According to HSE06 hybrid DFT, the (010) surface of Y2LuScO6 in P21/c (8.2 Å film) has a calculated lowest direct bandgap of 4.802 eV.
According to PET-OMat-S (machine-learned potential), the Hf-Pd-Ag compound HfPd2Ag in P4/mmm, tetragonal (remark: without LO-TO splitting) has a top zone-centre optical mode of 177 cm⁻¹.
At the GW (G₀W₀@HSE06) level, a neutral Ti vacancy (site 2 of 3) in SrPb2Ti3O9 in Pm (30-atom cell) shows a calculated max. energy gap near EF of 2.804 eV and a calculated occupied-unoccupied gap of 2.804 eV.
At the r2SCAN meta-GGA level, HfTi2Ge2 (hafnium titanium germanide) in P4/mbm, tetragonal shows a mean atomic volume of 16.9 A^3/atom.
At the r2SCAN meta-GGA level, the (11-20) surface plane of Hf10Ga6C (hafnium gallium carbide) in P-31m, trigonal (7.9 Å slab) shows a calculated bandgap of 0.00 eV.
At the r2SCAN meta-GGA level, the (001) surface plane of HfCo4Ge6 (hafnium cobalt germanide) in I-42m, tetragonal (12.8 Å slab) shows an average nearest-neighbor distance ⟨dNN⟩ of 2.340 Å, an extent of the slab's atomic coordinates along the surface normal of 12.36 Å and a shortest interatomic contact of 2.229 Å.
According to rev-vdW-DF2, an arsenic atom occupying an aluminum lattice site (AsAl) in MoSi2-type Au2Al in I4/mmm, tetragonal (1 of 9 replaced) has a density of states N(E) averaged over approximately EF ± 0.4 eV of 0.263 states/eV per atom.
According to DFT (PBEsol), GeSiC in P1, triclinic has a density of states N(E) averaged over approximately EF ± 0.4 eV of 0.152 states/eV per atom.
According to rev-vdW-DF2, the (001) surface plane of V-Mo compound VMo2 in I4/mmm, tetragonal (18.4 Å slab) (remark: doubtful: it includes the strain energy of another functional's geometry) has an E_surf of 3.81 J/m2.
At the MVS level, RbK2Nb3O9 (rubidium potassium niobium oxide) in P3m1, trigonal (remark: doubtful) shows a directional harmonic mean hole mass ⟨1/mh*⟩⁻¹ of 1.677 m₀.
According to HSE06 hybrid DFT, Ti substituting for Zr (site 1 of 2) in Zr3Ta4C7 in C2/m (1 in 9) has a substitution energy of 0.31 eV.
According to HSE06 hybrid DFT, bismuth indate in Pnma, orthorhombic has a calculated bandgap of 3.65 eV.